DFT results

DFT-HSE06 gives AlGa2AsSb2 (space group P1) a threshold energy for strong absorption (10 per micrometer) of 2.078 eV, a reflectivity at 589 nm of 37.27 %, a refractive index at a wavelength of 589 nm of 4.069, an extinction coefficient k at 589 nm of 0.501, a refractive index at a wavelength of 193 nm of 1.122 and an extinction coefficient k at 193 nm of 2.648.
DFT-r2SCAN gives ReTcLa2Na4N8 (space group C2) a threshold energy for strong absorption (10 per micrometer) of 2.354 eV, a reflectivity at 589 nm of 25.72 %, a refractive index at a wavelength of 589 nm of 3.050, an extinction coefficient k at 589 nm of 0.146, a refractive index at a wavelength of 193 nm of 2.098 and an extinction coefficient k at 193 nm of 1.309.
DFT-r2SCAN gives Ba2PbSr3B2N6 (space group I4mm) a threshold energy for strong absorption (10 per micrometer) of 2.248 eV, a reflectivity at 589 nm of 24.70 %, a refractive index at a wavelength of 589 nm of 2.956, an extinction coefficient k at 589 nm of 0.230, a refractive index at a wavelength of 193 nm of 1.700 and an extinction coefficient k at 193 nm of 1.058.
DFT-r2SCAN predicts that PbSnSr2H12 (space group R-3) has a threshold energy for strong absorption (10 per micrometer) of 2.436 eV, a reflectivity at 589 nm of 23.26 %, a refractive index at a wavelength of 589 nm of 2.845 and an extinction coefficient k at 193 nm of 1.690.
DFT-r2SCAN predicts that Hf4ZnMg3N8 (space group C2) has a threshold energy for strong absorption (10 per micrometer) of 3.957 eV, a reflectivity at 589 nm of 18.31 %, a refractive index at a wavelength of 589 nm of 2.496, an extinction coefficient k at 589 nm of 0.000, a refractive index at a wavelength of 193 nm of 2.699 and an extinction coefficient k at 193 nm of 1.740.
HLE17 predicts that Ag2BeSiTe4 (space group I-4) has a threshold energy for strong absorption (10 per micrometer) of 1.994 eV, a reflectivity at 589 nm of 34.45 %, a refractive index at a wavelength of 589 nm of 3.596, an extinction coefficient k at 589 nm of 0.904, a refractive index at a wavelength of 193 nm of 1.798 and an extinction coefficient k at 193 nm of 2.063.
DFT-r2SCAN predicts that calcium monoaluminate (CaAl2O4) (space group P2_1/m) has a threshold energy for strong absorption (10 per micrometer) of 6.437 eV, a reflectivity at 589 nm of 7.555 %, a refractive index at a wavelength of 589 nm of 1.758, an extinction coefficient k at 589 nm of 0.000, a refractive index at a wavelength of 193 nm of 2.161 and an extinction coefficient k at 193 nm of 0.140. In experiments on CaAl2O4 (P21/c), the refractive index is 1.643 (at 589 nm).
DFT-r2SCAN predicts that Cd2Al8As7PS2 (space group Pm) has a threshold energy for strong absorption (10 per micrometer) of 3.277 eV, a reflectivity at 589 nm of 26.01 %, a refractive index at a wavelength of 589 nm of 3.082, an extinction coefficient k at 589 nm of 0.004, a refractive index at a wavelength of 193 nm of 1.628 and an extinction coefficient k at 193 nm of 2.536.
DFT-HSE06 gives Ti6PbSrO14 (space group Pm) a threshold energy for strong absorption (10 per micrometer) of 4.458 eV, a reflectivity at 589 nm of 15.82 %, a refractive index at a wavelength of 589 nm of 2.321, an extinction coefficient k at 589 nm of 0.000, a refractive index at a wavelength of 193 nm of 2.073 and an extinction coefficient k at 193 nm of 1.354.
DFT-PBEsol gives TaNbO5 (space group P4/nmm) a threshold energy for strong absorption (10 per micrometer) of 3.722 eV, a reflectivity at 589 nm of 17.68 %, a refractive index at a wavelength of 589 nm of 2.451, an extinction coefficient k at 589 nm of 0.000, a refractive index at a wavelength of 193 nm of 1.794 and an extinction coefficient k at 193 nm of 1.518.
r²SCAN+D3(BJ) predicts that the point defect Hf_{Zr} in ZrTeSe4 (space group P2/m) (1 out of 4) has a threshold energy for strong absorption (10 per micrometer) of 1.411 eV, a reflectivity at 589 nm of 45.53 %, a refractive index at a wavelength of 589 nm of 3.598 and an extinction coefficient k at 193 nm of 1.701.
r²SCAN+rVV10 predicts that Pd2SiGeSe6 (space group Cm) has a threshold energy for strong absorption (10 per micrometer) of 1.808 eV, a reflectivity at 589 nm of 36.65 %, a refractive index at a wavelength of 589 nm of 3.847, an extinction coefficient k at 589 nm of 0.892, a refractive index at a wavelength of 193 nm of 1.934 and an extinction coefficient k at 193 nm of 1.787.
DFT-HSE06 predicts that Ag3PSe4 (space group I-42m) has a threshold energy for strong absorption (10 per micrometer) of 2.421 eV, a reflectivity at 589 nm of 24.44 %, a refractive index at a wavelength of 589 nm of 2.935, an extinction coefficient k at 589 nm of 0.230, a refractive index at a wavelength of 193 nm of 2.280 and an extinction coefficient k at 193 nm of 1.252.
AK13 gives Cd4ZnSe2S3 (space group C2) a threshold energy for strong absorption (10 per micrometer) of 3.608 eV, a reflectivity at 589 nm of 16.23 %, a refractive index at a wavelength of 589 nm of 2.349, an extinction coefficient k at 589 nm of 0.000, a refractive index at a wavelength of 193 nm of 2.138 and an extinction coefficient k at 193 nm of 1.224.
HSE12 predicts that ordered Sn0.125Ge0.75Si0.125 (space group I-4) has a threshold energy for strong absorption (10 per micrometer) of 2.075 eV, a reflectivity at 589 nm of 43.64 %, a refractive index at a wavelength of 589 nm of 4.834, an extinction coefficient k at 589 nm of 0.522, a refractive index at a wavelength of 193 nm of 1.153 and an extinction coefficient k at 193 nm of 3.009.
DFT (LDA) predicts that the point defect In_{Ga} (site 3 of 3) in AlGa5N5As (space group P3) (20% In-doped) has a threshold energy for strong absorption (10 per micrometer) of 3.050 eV, a reflectivity at 589 nm of 24.44 %, a refractive index at a wavelength of 589 nm of 2.943, an extinction coefficient k at 589 nm of 0.183, a refractive index at a wavelength of 193 nm of 2.343 and an extinction coefficient k at 193 nm of 1.890.
WC predicts that Os2SiGe (space group P21) has a threshold energy for strong absorption (10 per micrometer) of 1.004 eV, a reflectivity at 589 nm of 46.07 %, a refractive index at a wavelength of 589 nm of 4.514, an extinction coefficient k at 589 nm of 1.754, a refractive index at a wavelength of 193 nm of 2.983 and an extinction coefficient k at 193 nm of 2.839.
DFT-PBEsol gives HgAgCuSiSe2Te2 (space group Aem2) a threshold energy for strong absorption (10 per micrometer) of 1.331 eV, a reflectivity at 589 nm of 35.25 %, a refractive index at a wavelength of 193 nm of 1.736 and an extinction coefficient k at 193 nm of 2.074.
DFT-PBEsol gives CaCuPtO4 (space group Imma) a threshold energy for strong absorption (10 per micrometer) of 1.528 eV, a reflectivity at 589 nm of 18.99 %, a refractive index at a wavelength of 589 nm of 2.451, an extinction coefficient k at 589 nm of 0.438, a refractive index at a wavelength of 193 nm of 1.936 and an extinction coefficient k at 193 nm of 1.417.
evGW0@r²SCAN predicts that WMoCuYO8 (space group P1) has a threshold energy for strong absorption (10 per micrometer) of 2.242 eV, a reflectivity at 589 nm of 24.95 %, a refractive index at a wavelength of 589 nm of 2.982, an extinction coefficient k at 589 nm of 0.192, a refractive index at a wavelength of 193 nm of 2.360 and an extinction coefficient k at 193 nm of 1.408.
mTASK predicts that TlHg2CsTe4 (space group I222) has a threshold energy for strong absorption (10 per micrometer) of 2.190 eV, a reflectivity at 589 nm of 28.81 %, a refractive index at a wavelength of 589 nm of 3.304, an extinction coefficient k at 589 nm of 0.203, a refractive index at a wavelength of 193 nm of 1.851 and an extinction coefficient k at 193 nm of 1.023.
HSE12 predicts that SnLi2Na2O4 (space group P-1) has a threshold energy for strong absorption (10 per micrometer) of 5.446 eV, a reflectivity at 589 nm of 6.187 %, a refractive index at a wavelength of 589 nm of 1.662, an extinction coefficient k at 589 nm of 0.000, a refractive index at a wavelength of 193 nm of 1.905 and an extinction coefficient k at 193 nm of 0.284.
DFT-r2SCAN gives GaAl3Se2S2Te2 (space group P1) (remark: doubtful: two programs disagree under PBEsol) a threshold energy for strong absorption (10 per micrometer) of 3.361 eV.
DFT-r2SCAN gives Li2Ga2SeS3 (space group C2) a threshold energy for strong absorption (10 per micrometer) of 3.955 eV, a reflectivity at 589 nm of 16.75 %, a refractive index at a wavelength of 589 nm of 2.386, an extinction coefficient k at 589 nm of 0.000, a refractive index at a wavelength of 193 nm of 2.434 and an extinction coefficient k at 193 nm of 1.578.